{"formula": "CuZnIrO4", "sg": "Imma, #74", "xc": "r²SCAN+U", "DOS(EF) [per eV per atom]": 0.093}
{"formula": "La2PtCu3", "sg": "Fmmm, #69", "xc": "r²SCAN", "absorptive part of the interband relative permittivity at 3 eV": 12, "absorptive part of the interband relative permittivity at 5 eV": 6.0}
{"formula": "TaW5Mo2", "sg": "Pbam, #55", "xc": "r²SCAN", "number of electrons in occupied 5d states per Ta atom": 3.9, "occupied Ta 5d band center relative to the Fermi level [eV]": -2.66, "number of electrons in occupied 5d states per W atom": 4.9, "occupied W 5d band center relative to the Fermi level [eV]": -2.95, "number of electrons in occupied 4d states per Mo atom": 5.2, "occupied Mo 4d band center relative to the Fermi level [eV]": -2.83}
{"formula": "lead fluoride iodide", "sg": "P4/nmm, #129", "xc": "r²SCAN+rVV10", "energy separation ΔE to the next valence band [eV]": 0.40}
{"formula": "La8Ag2In", "sg": "C2/m", "xc": "r²SCAN", "bare conduction-electron plasma energy Ep [eV]": 2.52, "minimum unscreened ħω_p over polarizations [eV]": 2.17, "position of the lowest plasmon resonance [eV]": 10.26, "Q_LSP (−ε′/ε″) at 633 nm": 0.53, "opaque-surface solar absorptance α_sol [%]": 33, "luminous transmittance of a 10 nm thick film [%]": 23}
{"formula": "Ti2MoSn", "sg": "Cmcm", "xc": "r²SCAN", "absorptive part of the interband relative permittivity at 0.5 eV": 48, "absorptive part of the interband relative permittivity at 0.75 eV": 33, "absorptive part of the interband relative permittivity at 1 eV": 34, "absorptive part of the interband relative permittivity at 1.25 eV": 34, "absorptive part of the interband relative permittivity at 1.5 eV": 30, "absorptive part of the interband relative permittivity at 2 eV": 25}
{"formula": "U2PtAl3", "sg": "P63/mmc", "xc": "r²SCAN", "absorptive part of the interband relative permittivity at 0.5 eV": 66, "absorptive part of the interband relative permittivity at 0.75 eV": 54, "absorptive part of the interband relative permittivity at 1 eV": 42, "absorptive part of the interband relative permittivity at 1.25 eV": 43, "absorptive part of the interband relative permittivity at 1.5 eV": 30, "absorptive part of the interband relative permittivity at 2 eV": 25}
{"formula": "Ni3Pt4Al", "sg": "I4/mmm, #139", "xc": "r²SCAN", "fractional change in magnetic moment per fractional change in volume": 1.08, "bulk modulus B [GPa]": 228}
{"formula": "La2O2Se", "sg": "P-3m1", "xc": "r²SCAN shifted to the HSE06 gap", "real part of the refractive index at 589 nm with the electric field perpendicular to c": 2.29, "index of refraction for c-polarized light (589 nm)": 2.34}
{"formula": "Rb3HoSc2Te6", "sg": "C2/m, #12", "xc": "r²SCAN+rVV10 shifted to the HSE06 gap", "refractive index n for 589 nm light polarised normal to (001)": 2.65, "refractive index nb at 589 nm": 3.08, "refractive index along the a axis at 589 nm": 3.08}
{"formula": "KY(SeO4)2", "sg": "C2/m, #12", "xc": "r²SCAN shifted to the HSE06 gap", "refractive index at 589 nm for light polarized almost perpendicular to the bc plane": 1.62, "refractive index nb at 589 nm": 1.62, "principal index of refraction at λ = 589 nm with vibration direction 5° from c": 1.65}
{"formula": "HgMnTc2O8", "sg": "P-3m1, #164", "xc": "r²SCAN+U+rVV10", "valence-band hole effective mass within the ab plane [mₑ]": 9.5, "hole effective mass along the c axis [mₑ]": 4.9}
{"formula": "Sr2Pt4GaSb3", "sg": "P-4m2, #115", "xc": "r²SCAN", "bare conduction-electron plasma energy Ep [eV]": 4.57, "minimum unscreened ħω_p over polarizations [eV]": 3.63, "position of the lowest plasmon resonance [eV]": 13.51, "Q_LSP (−ε′/ε″) at 633 nm": 0.36, "opaque-surface solar absorptance α_sol [%]": 42, "luminous transmittance of a 10 nm thick film [%]": 36}
{"formula": "Tl2P2S6", "sg": "Immm, #71", "xc": "HSE", "calculated band-gap energy [eV]": 2.73}
{"formula": "C14H9MnO7", "sg": "P-1, #2", "xc": "r²SCAN", "r2SCAN band gap before spin-orbit correction [eV]": 2.84}
{"formula": "Fe2IrCl8", "sg": "Cm, #8", "xc": "r²SCAN+U+rVV10", "volume per atom [Å³ per atom]": 24.7}